Calculated properties

crystal  symmetry  case  method  remark  result
indium gallium oxide (amorphous, 3 In per 1 Ga)  -  O atom (neighbours Ga at 1.91 Å (which has 5 O), In at 2.09 Å (5 O), In at 2.35 Å (6 O), In at 2.40 Å (6 O); 2.88 Å from the defect) at an O vacancy (charge +2; the missing O was bonded to 2 In and 1 Ga; nearest metals In at 2.1 Å, Ga at 2.4 Å, In at 2.8 Å, In at 3.1 Å and In at 3.5 Å)  r2SCAN with half a core hole  such values missed their lab check; a learned potential made the glass; includes a lasting rearrangement of the glass  E_onset(with defect) − E_onset(without defect) for the same atom's O K-edge absorption 0.02 eV; centre-of-gravity shift of the O K-edge absorption spectrum with respect to the same atom in the defect-free cell -0.45 eV
benzotriazole adsorbed on bare Si(100), with buckled dimers (p(2×2))  -  coverage 0.85 per nm², intact  r2SCAN+rVV10  some Bader basins are ill defined  adsorbate charge state from Bader charge analysis (net charge, electron gain negative) -1.37 e
beta-Mo2N  -  r2SCAN structure  GGA-PBEsol  the lattice has imaginary phonons at 295 K in one or more functionals  areal ballistic conductance for transport normal to the (001) plane 0.872 ×10¹⁵ S/m²; areal ballistic conductance for transport normal to the (100) plane 0.958 ×10¹⁵ S/m²; areal ballistic conductance for transport normal to the (110) plane 0.950 ×10¹⁵ S/m²; areal ballistic conductance for transport normal to the (101) plane 0.945 ×10¹⁵ S/m²; areal ballistic conductance for transport normal to the (111) plane 0.950 ×10¹⁵ S/m²
NiSi(010)/TaN(111)/NiSi(010) sandwich with MnP-type NiSi and 7 atomic planes of Ta-terminated rock-salt TaN  -  listed from the bottom up, matched at 3:10:3 surface cells, strained by up to 2.3%, each crystal's close-packed rows turned from the last one's by 7° then 7°  r²SCAN  an idealized interface; a lower structure may exist  net Bader charge per unit area on the bottom NiSi layer -5.4 e/nm²; net Bader charge of the TaN normalised by interface area 10.9 e/nm²; net charge per unit area of the upper NiSi from Bader analysis -5.4 e/nm²
a-InGaZnO (In:Ga:Zn = 1:1:2)  -  O atom (bonded to 1 Ga and 3 Zn at 1.84 to 2.15 Å), defect-free, quenched sample 3  HSE06 on r2SCAN geometries  such values missed their lab check; a learned potential made the glass  nuclear quadrupole coupling constant C_Q of ¹⁷O -4.46 MHz
clean Ir(111)  -  O atom (in OH; bonded to H, and to 2 Ir of the surface) of the adsorbed product of the step H2O → OH* + H* (H2O dissociates at a bond to H), coverage 0.98 per nm²  PBEsol ΔSCF on r2SCAN+rVV10 geometries  the product may have lower forms  O 1s XPS peak position on a Fermi-referenced binding-energy scale calibrated with one measured line 530.82 eV
WSi2 (211) surface  No. 139  outer planes as cut: W/Si/Si/W at depths of 0.0/0.5/0.9/1.4 Å, axes: 3.2 × 3.2 × 7.9 Å  rev-vdW-DF2  not checked against measurements  surface energy per unit area (at mid-range chemical potentials) 3.3 J/m2; surface energy per unit area (Si-poor limit) 3.2 J/m2; surface energy per unit area (Si-rich limit) 3.5 J/m2
isolated neutral Ti–Xe diatomic system  -  lowest electronic state found, relative to the separate atoms  scalar-relativistic LDA  not checked against measurements  interatomic potential energy U(r) at r = 0.25 Å 11850.5 eV; interatomic potential energy U(r) at r = 0.3 Å 7622.4 eV; interatomic potential energy U(r) at r = 0.35 Å 5149.1 eV; interatomic potential energy U(r) at r = 0.4 Å 3625.1 eV; interatomic potential energy U(r) at r = 0.45 Å 2640.2 eV; interatomic potential energy U(r) at r = 0.5 Å 1949.2 eV
amorphous InGaZnO4  -  In atom (with a share of the trapped electrons; neighbours O at 2.06, 2.33, 2.33 and 2.45 Å; nearest metal Zn at 2.68 Å; 4.58 Å from the defect) at interstitial H (charge -1; as a hydroxyl; nearest metals Zn at 2.1 Å, Ga at 2.4 Å, In at 2.5 Å, Zn at 2.6 Å and Zn at 2.7 Å)  HSE06 on r2SCAN geometries  such values missed their lab check, which had only other elements; a learned potential made the glass; metals trap two of the electrons, and in HSE06 such forms are almost never as stable as charge +1; includes a lasting rearrangement of the glass  nuclear quadrupole interaction constant C_Q(¹¹⁵In) -384 MHz; EFG asymmetry parameter η 0.41
a free-standing (110) film of 4 cation layers cut from rutile (P42/mnm) TiO2  -  2×1 cell, with 1 × (O replaced by 2 F) on each face per 38 Å² cell  PBEsol on r2SCAN+rVV10 geometries  not checked against measurements  surface energy per unit area (mean of both faces, relative to the crystal and free HF and H2O at 0 K) 0.0 J/m2; ΔE per O → 2 F exchange vs. the bare slab (HF in, H2O out, negative if favorable) -1.334 eV; abs(E_vac(top face) − E_vac(bottom face)) 0.00 eV
Si0.5Ge0.5(100) with 3.3 O atoms per nm² adsorbed onto its 2×1 phase of doubly H-occupied dimers (one H on each atom)  -  1.23 nm² cell  r2SCAN+rVV10  a rebuilt layer, which a real surface needn't reach; one random arrangement of the alloy  mean QTAIM charge of added oxygen bonded to 2 neighbouring Si, with at least one such neighbour more than 0.6 Å above it -1.70 e; average distance between added O and its bonded Si neighbors (2 in all, at least one more than 0.6 Å above it) 1.635 Å
zinc-blende GaAs  No. 216  O incorporated on the As sublattice, charge 0, spin 1/2, about C3v symmetry, nucleus: As with 4 Ga at 2.45 to 2.48 Å, 8.33 Å from the atom with the most spin, mean of 6 alike  DD-PBE0 on HSE06 geometries  this charge is never the stable one; the isotropic part lacks core polarization  isotropic part of the ⁷⁵As hyperfine interaction 9.59 MHz; axial component T of the As-75 hyperfine tensor (A∥ = a_iso + 2T) 0.85 MHz
gaseous GaMe2(CH2Ph)  -  name: (benzyl)dimethylgallium  ωB97X-D3(BJ)  -  zero-point vibrational energy (ZPVE) 5.192 eV
gas-phase EI fragmentation pathway RuH2(PF3)2 + e⁻ → RuH(PF3)2 + H⁺ + 2e⁻  -  -  r2SCAN-D4//ωB97X-D3(BJ)  not checked against measurements  thermochemical reaction threshold ΔE(0 K) 16.47 eV
4H-SiC(0001), with one H on each top Si atom  -  reaction Si-H* + RuCp2 → Si-Ru(C5H5)* + CpH (RuCp2 = bis(cyclopentadienyl)ruthenium), 0.98 nm² cell  HSE06-D3(BJ)//r2SCAN+rVV10  not checked against measurements; on the hexagonally stacked one of this polytype's two terraces; the gaseous product is hardly bound there  reaction energy to the adsorbed products, relative to the separated reactants 2.09 eV
the reaction Ru(PhEt)(chd)* → Ru(PhEt)* + chd* on Ru(10-15)  -  PhEt: ethylbenzene, chd: 1,3-cyclohexadiene  r2SCAN+rVV10//rev-vdW-DF2  this method puts whole depositions too far uphill; a bond is so stretched that an adsorbate may be little more than its pieces  reaction energy with each species adsorbed separately -0.93 eV